r2SCAN+U run on CdAu2O4 (space group I41/amd) finished: computed energy gap = 1.24 eV
DFT-HSE06 run on RbAg₂AsS₄ (space group I222, #23) finished: computed energy gap = 1.65 eV
DFT-r2SCAN run on tantalum monosulfide (TaS) (space group P-6m2, #187) finished: minimum plasma frequency over polarization directions = 6.27 eV, second-highest principal plasma energy divided by the highest = 0.78, planar-surface αs = 39 %, visible light transmission (VLT) at 10 nm film thickness = 52 %, Q_LSP (−ε′/ε″) at 633 nm = 0.24, R(633 nm) = 40 %
r2SCAN's bands fitted to HSE06's (with spin-orbit coupling) run on CaGa₄O₇ (space group C2/c, #15) finished: Eg used (HSE06+SOC) = 4.48 eV